DFT results

Within GGA-PBEsol, IrNi2RuSi4 in Pm, #6 is found to have a density of 8.496 g/cm³, a mean distance to the nearest neighbour of 2.344 Å, a lattice constant a of 5.479 Å, a lattice constant b of 3.002 Å, a lattice constant c of 6.215 Å and a β of the conventional cell of 90.51 °.
Within PBE+D3(BJ), SnCl4 in P2/c is found to have a density of 3.179 g/cm³, a lattice constant b of 7.263 Å, a lattice constant c of 6.219 Å, a β of the conventional cell of 108.4 ° and a mean distance from the Sn site to its 6 nearest neighbours of 2.495 Å.